Calculated properties

Compound	Space group	experiment	Method	Result
Rh5Te8	P-3m1, #164	-	r2SCAN meta-GGA	mean Rh Bader volume 17.5 Å³; mean Te Bader volume 27.4 Å³
AgPdF6	Cc	-	r2SCAN meta-GGA	hole effective mass along a direction 22° from [10−1] 11 m0; b-axis hole mass mh,b 13 m0; hole effective mass along a direction 14° from [101] 22 m0
Ag2AlY2	Immm, #71	-	r2SCAN meta-GGA	partial DOS of Y 4d states at EF per eV and Y atom 1.14; partial DOS of Ag 4d states at EF per eV and Ag atom 0.055; partial DOS of Al 3p states at EF per eV and Al atom 0.45
Ba3FeO9Sb2	C2/m, #12	-	r2SCAN+U	size of the spin moment per iron atom with spin-orbit interaction included 3.44 μ_B
Li12Mo5O17	P-1, #2	-	HSE06 hybrid DFT	calculated VBM–CBM gap 1.51 eV
Ca4CuZn	P4/mmm, #123	-	r2SCAN meta-GGA	average net Bader charge per Ca atom 1.13 e; average net Bader charge per Cu atom -2.15 e; average net Bader charge per Zn atom -2.39 e
MgPd2Y	P4/mmm, #123	-	r2SCAN meta-GGA	mean Y Bader volume 15.0 Å³; mean Mg Bader volume 6.0 Å³; mean Pd Bader volume 26.9 Å³
CuIrPdS4	Imma, #74	-	r2SCAN meta-GGA	density of states at the Fermi energy including spin-orbit interaction 0.13 per eV per atom
La6CoIn	C2/m	-	r2SCAN meta-GGA	partial DOS of La 5d states at EF per eV and La atom 0.90; partial DOS of La 4f states at EF per eV and La atom 0.11; partial DOS of Co 3d states at EF per eV and Co atom 0.34; partial DOS of In 5s states at EF per eV and In atom 0.023; partial DOS of In 5p states at EF per eV and In atom 0.60
GaPt4Rh7	P-1, #2	-	r2SCAN meta-GGA	volume 14.2 Å3/atom
beta-K2Te2	-	-	r2SCAN+rVV10	energy separation ΔE to the next valence band 0.00 eV
HLa2LiO3	Immm, #71	density = 6.4 g/cm³ (orthorhombic, approximate value)	r2SCAN meta-GGA	shear modulus μ 79.6 GPa; modulus of elasticity 199 GPa; Poisson's ratio 0.25; volumetric mass density 6.38 g/cm³; inverse volume compressibility 132 GPa; A^U 0.17